Q: What does r²SCAN give for hexagonal ZrNiAl (space group P-62m)?
A: The formation energy is -0.7 eV/atom.